r2SCAN predicts that Zr4Hf8MgLi3N16 in Fmm2 has a minimum plasma energy over polarizations of 3.20 eV, a ratio of the two largest principal plasma energies (smaller/larger) of 0.90, a solar absorptivity of a planar surface of 54 %, a visible light transmission (VLT) at 10 nm film thickness of 83 %, a plasmonic FOM (−Re ε/Im ε) at 633 nm of 0.00 and a 633 nm reflectivity of 33 %. r2SCAN predicts that orthorhombic VCaO3 in Pnma has a minimum plasma energy over polarizations of 2.04 eV, a ratio of the two largest principal plasma energies (smaller/larger) of 0.86, a solar absorptivity of a planar surface of 70 %, a visible light transmission (VLT) at 10 nm film thickness of 93 %, a plasmonic FOM (−Re ε/Im ε) at 633 nm of 0.00 and a 633 nm reflectivity of 11 %. r²SCAN+rVV10 predicts that In3Se2S2 in R-3m has a minimum plasma energy over polarizations of 1.13 eV, a ratio of the two largest principal plasma energies (smaller/larger) of 1, a solar absorptivity of a planar surface of 63 %, a visible light transmission (VLT) at 200 nm film thickness of 8 %, a plasmonic FOM (−Re ε/Im ε) at 555 nm of 0.00 and a 555 nm reflectivity of 23 %. r2SCAN predicts that Ti2Mg8CO9 in R-3m has a minimum plasma energy over polarizations of 0.00 eV, a ratio of the two largest principal plasma energies (smaller/larger) of 1, a solar absorptivity of a planar surface of 70 %, a visible light transmission (VLT) at 200 nm film thickness of 6 %, a plasmonic FOM (−Re ε/Im ε) at 555 nm of 0.00 and a 555 nm reflectivity of 10 %. r2SCAN predicts that GaCu3S4 in P-43m has a minimum plasma energy over polarizations of 3.64 eV, a ratio of the two largest principal plasma energies (smaller/larger) of 1, a solar absorptivity of a planar surface of 50 %, a visible light transmission (VLT) at 10 nm film thickness of 90 %, a plasmonic FOM (−Re ε/Im ε) at 633 nm of 0.00 and a 633 nm reflectivity of 13 %. r2SCAN predicts that Ni4BaF12 in Im-3 has a minimum plasma energy over polarizations of 2.51 eV, a ratio of the two largest principal plasma energies (smaller/larger) of 1, a solar absorptivity of a planar surface of 65 %, a visible light transmission (VLT) at 200 nm film thickness of 52 %, a plasmonic FOM (−Re ε/Im ε) at 555 nm of 0.00 and a 555 nm reflectivity of 0.00 %. r2SCAN gives Hg2TeF5 in Cm (wavelength: 633, thickness: 10) a minimum plasma energy over polarizations of 0.01 eV, a ratio of the two largest principal plasma energies (smaller/larger) of 0.29, an energy width ΔE of the transparent range above the lowest plasmon resonance of 3.24 eV, a 633 nm reflectivity of 30 %, a plasmonic FOM (−Re ε/Im ε) at 633 nm of 0.00 and a CIE 1976 lightness (L*) of 57. PBEsol gives W2TiO6F3 in P3m1 (wavelength: 555, thickness: 200) a minimum plasma energy over polarizations of 2.31 eV, a ratio of the two largest principal plasma energies (smaller/larger) of 1, an energy width ΔE of the transparent range above the lowest plasmon resonance of 0.34 eV, a 555 nm reflectivity of 9 %, a plasmonic FOM (−Re ε/Im ε) at 555 nm of 0.00 and a CIE 1976 lightness (L*) of 37. r2SCAN predicts that perovskite NbCaO3 (wavelength: 633, thickness: 10) has a minimum plasma energy over polarizations of 3.29 eV, a ratio of the two largest principal plasma energies (smaller/larger) of 0.97, an energy width ΔE of the transparent range above the lowest plasmon resonance of 2.63 eV, a 633 nm reflectivity of 41 %, a plasmonic FOM (−Re ε/Im ε) at 633 nm of 0.90 and a CIE 1976 lightness (L*) of 38. r²SCAN+rVV10 predicts that rock-salt ZrN has a minimum plasma energy over polarizations of 8.95 eV, a ratio of the two largest principal plasma energies (smaller/larger) of 1, a solar absorptivity of a planar surface of 10 %, a visible light transmission (VLT) at 10 nm film thickness of 67 %, a plasmonic FOM (−Re ε/Im ε) at 633 nm of 10.60 and a 633 nm reflectivity of 95 %. r2SCAN gives BaLa4O6 in Cmcm a minimum plasma energy over polarizations of 0.33 eV, a ratio of the two largest principal plasma energies (smaller/larger) of 0.80, a solar absorptivity of a planar surface of 65 %, a visible light transmission (VLT) at 10 nm film thickness of 82 %, a plasmonic FOM (−Re ε/Im ε) at 633 nm of 0.00 and a 633 nm reflectivity of 20 %. r²SCAN+rVV10 gives Mo2K3O7 in I4/mmm a minimum plasma energy over polarizations of 0.42 eV, a ratio of the two largest principal plasma energies (smaller/larger) of 1, a solar absorptivity of a planar surface of 67 %, a visible light transmission (VLT) at 10 nm film thickness of 94 %, a plasmonic FOM (−Re ε/Im ε) at 633 nm of 0.00 and a 633 nm reflectivity of 10 %. r2SCAN predicts that WNbO4F2 in P4/mmm has a minimum plasma energy over polarizations of 0.82 eV, a ratio of the two largest principal plasma energies (smaller/larger) of 1, a solar absorptivity of a planar surface of 53 %, a visible light transmission (VLT) at 10 nm film thickness of 98 %, a plasmonic FOM (−Re ε/Im ε) at 633 nm of 0.00 and a 633 nm reflectivity of 2 %. r2SCAN predicts that Zn3Cu11GeS15 in Cm (wavelength: 555, thickness: 200) has a minimum plasma energy over polarizations of 0.94 eV, a ratio of the two largest principal plasma energies (smaller/larger) of 0.99, an energy width ΔE of the transparent range above the lowest plasmon resonance of 0.14 eV, a 555 nm reflectivity of 8 %, a plasmonic FOM (−Re ε/Im ε) at 555 nm of 0.00 and a CIE 1976 lightness (L*) of 36. r2SCAN gives Ge2AsO6 in P42/mnm a minimum plasma energy over polarizations of 1.08 eV, a ratio of the two largest principal plasma energies (smaller/larger) of 1, a solar absorptivity of a planar surface of 71 %, a visible light transmission (VLT) at 200 nm film thickness of 67 %, a plasmonic FOM (−Re ε/Im ε) at 555 nm of 0.00 and a 555 nm reflectivity of 11 %. r²SCAN+rVV10 gives Pr3CaTe4 in Pm-3m a minimum plasma energy over polarizations of 4.93 eV, a ratio of the two largest principal plasma energies (smaller/larger) of 1, a solar absorptivity of a planar surface of 51 %, a plasmonic FOM (−Re ε/Im ε) at 800 nm of 1.81, a 800 nm reflectivity of 67 % and a difference in reflectivity between polarization directions at a wavelength of 800 nm of 0 points. r2SCAN gives KTe2 in Imm2 a minimum plasma energy over polarizations of 0.66 eV, a ratio of the two largest principal plasma energies (smaller/larger) of 0.86, a solar absorptivity of a planar surface of 47 %, a visible light transmission (VLT) at 10 nm film thickness of 52 %, a plasmonic FOM (−Re ε/Im ε) at 633 nm of 1.50 and a 633 nm reflectivity of 58 %. r2SCAN predicts that Ni2LuO4 in Fd-3m has a minimum plasma energy over polarizations of 1.64 eV, a ratio of the two largest principal plasma energies (smaller/larger) of 1, a solar absorptivity of a planar surface of 75 %, a visible light transmission (VLT) at 10 nm film thickness of 79 %, a plasmonic FOM (−Re ε/Im ε) at 633 nm of 0.00 and a 633 nm reflectivity of 15 %. r2SCAN predicts that CsCl-type PtHf has a minimum plasma energy over polarizations of 6.97 eV, a ratio of the two largest principal plasma energies (smaller/larger) of 1, a solar absorptivity of a planar surface of 31 %, a visible light transmission (VLT) at 10 nm film thickness of 46 %, a plasmonic FOM (−Re ε/Im ε) at 633 nm of 1.18 and a 633 nm reflectivity of 71 %. r2SCAN predicts that Ga8Ge2O15 in C2/m (wavelength: 633, thickness: 10) has a minimum plasma energy over polarizations of 0.84 eV, a ratio of the two largest principal plasma energies (smaller/larger) of 0.25, an energy width ΔE of the transparent range above the lowest plasmon resonance of 2.77 eV, a 633 nm reflectivity of 23 %, a plasmonic FOM (−Re ε/Im ε) at 633 nm of 0.00 and a CIE 1976 lightness (L*) of 36. r²SCAN+rVV10 predicts that Ta2In3LiO6 in P63/mcm has a minimum plasma energy over polarizations of 0.98 eV, a ratio of the two largest principal plasma energies (smaller/larger) of 1, a solar absorptivity of a planar surface of 34 %, a visible light transmission (VLT) at 10 nm film thickness of 75 %, a plasmonic FOM (−Re ε/Im ε) at 633 nm of 3.77 and a 633 nm reflectivity of 66 %. r²SCAN+rVV10 gives AgPdMgNaSb2 in Pmm2 a minimum plasma energy over polarizations of 4.60 eV, a ratio of the two largest principal plasma energies (smaller/larger) of 0.90, a solar absorptivity of a planar surface of 40 %, a visible light transmission (VLT) at 10 nm film thickness of 77 %, a plasmonic FOM (−Re ε/Im ε) at 633 nm of 1.06 and a 633 nm reflectivity of 52 %. r2SCAN gives Cu5LiCs2Se6 in Pmn21 a minimum plasma energy over polarizations of 1.72 eV, a ratio of the two largest principal plasma energies (smaller/larger) of 0.79, a solar absorptivity of a planar surface of 64 %, a visible light transmission (VLT) at 200 nm film thickness of 12 %, a plasmonic FOM (−Re ε/Im ε) at 555 nm of 0.00 and a 555 nm reflectivity of 6 %. r2SCAN gives Na2TlW2Mo2O12 in P-4m2 a minimum plasma energy over polarizations of 4.68 eV, a ratio of the two largest principal plasma energies (smaller/larger) of 1, a solar absorptivity of a planar surface of 50 %, a visible light transmission (VLT) at 200 nm film thickness of 7 %, a plasmonic FOM (−Re ε/Im ε) at 555 nm of 0.00 and a 555 nm reflectivity of 12 %.